[r2SCAN meta-GGA] La2AgS4 (P21/c): electrons per atom (filled shells, Ag 4d) = 9.8, band centre from the valence band top (filled shells, Ag 4d) = -3.53 eV, electrons per atom (filled shells, La 5d) = 1.8, electrons per atom (filled shells, La 4f) = 0.2, band centre from the valence band top (filled shells, La 4f) = -1.48 eV, electrons per atom (filled shells, S 3p) = 4.7